ωB97M-V//ωB97X-D3(BJ) gives the gas-phase formation of SnH3(CH3) and BH2CH3 from SnH2(CH3)2 and BH3 via ligand exchange (remark: not checked against measurements) an enthalpy of activation at 298 K (singlet pathway, from separated reactants) of 27.2 kJ/mol.
r2SCAN-D4//ωB97X-D3(BJ) predicts that the gas-phase insertion Pt(CH3)3Cp + SiHCl → Pt(SiHClCH3)(CH3)2Cp (remark: the same calculation in ωB97M-V missed its lab check on activation energies) has an enthalpy of activation at 298 K (singlet pathway, from separated reactants) of -12.3 kJ/mol.